[HSE06 ΔSCF on r2SCAN+rVV10 geometries] OH-terminated m-HfO2(-111) (terminal OH: 2.3 nm⁻², bridging OH: 2.3 nm⁻²), surface Hf atom (bonded to 7 O; 1.8 Å below the adsorbate-free surface's top heavy atom) beside reacted acetic acid (split into C2H3O2 (on Hf) and H (on O)), coverage 0.76 per nm² (remark: its lab check passed, but had no case like this; its calibration, in a metal, may not carry over; other products may be lower; less sure for a transition metal in a compound): BE(Hf 4f7/2) relative to E_vac of the surface prior to adsorption (single-line experimental calibration) = 21.50 eV
[PBEsol ΔSCF on r2SCAN+rVV10 geometries] α-cristobalite SiO2(101) with 4.9 single silanols per nm², Hf atom (in Br2HHfO; bonded to O and 2 Br, and to 2 O of the surface) of the adsorbed product of the step O-HfBr3* + H2O → O-HfBr2(OH)* + HBr (earlier: HfBr4 binds at O-H and loses Br as HBr), coverage 0.61 per nm² (remark: its lab check passed, but had no case like this; its calibration, in a metal, may not carry over; the product may have lower forms; less sure for a transition metal in a compound): BE(Hf 4f7/2) relative to E_vac of the surface prior to adsorption (single-line experimental calibration) = 22.16 eV